Computed values

Crystal  Space group  Case  Method  Distance from the Mo atom to its nearest neighbour, As (charge +1) [Å]  Displacement of the Mo atom from the lattice site (charge +1) [Å]  Distance from the Mo atom to its nearest neighbour, As (charge 0) [Å]  Displacement of the Mo atom from the lattice site (charge 0) [Å]  Distance from the Mo atom to its nearest neighbour, As (charge -1) [Å]  Displacement of the Mo atom from the lattice site (charge -1) [Å]
CuAu-ordered GaAlAs₂  P4̄m2  molybdenum at the aluminum position, alloy with ordered site occupancies  HSE06  2.46  0.03  2.45  0.03  2.43  0.02